First-principles data

Calculations on the etch step H2O2(g) → H2O (near the surface, with no covalent bond to it) + O (on a further Si and a further H), with the surface's Si-H parted (the first reaction of H2O2 near the Si-Si back bond of (*Si)Si(OH)3; once the site has reacted with 2 H2O) on Si(111) with a single hydrogen atom chemisorbed on each first-layer silicon atom (1.15 nm² cell) with HSE06-D3(BJ)//r2SCAN+rVV10 with a ωB97M-V cluster correction (remark: not checked against measurements) yield a reactant adsorption energy (negative if bound) of -0.56 eV and an energy of reaction (infinitely separated reactants to product) of -4.89 eV.

Calculations on the reaction O-GaEt2* + NH3 → O-GaEt(NH2)* + C2H6 (co-reactant's ligand exchange; following O-H* + GaEt3 → O-GaEt2* + C2H6; the grafted Ga is bonded to one O and one OH of the surface) on low-cristobalite SiO₂(101) with 4.9 single silanol groups per square nanometre (1.63 nm² cell) with rev-vdW-DF2//r2SCAN+rVV10 (remark: not checked against measurements) yield an adsorption energy before reaction (negative if bound) of -0.92 eV, an E_rxn (separated products vs. separated reactants) of -0.40 eV, a reaction energy at the most stable site found, from separated reactants to separated products of -0.78 eV, a reaction energy to the adsorbed product state, referenced to the separated reactants, before desorption of -0.65 eV and an E_des of the gaseous product of 0.25 eV.